First-principles data

BaBr3Cs (space group Cmcm) by DFT-r2SCAN → density 3.87 g/cm³, energy above competing phases 38 meV/atom, cohesive energy 3.66 eV/atom [measured: BaBr3Cs (phase not stated): density = 3.8 g/cm³ (single crystal, Eu-doped)]
CaICl (space group P3m1) by DFT-HSE06 → calculated band gap 5.00 eV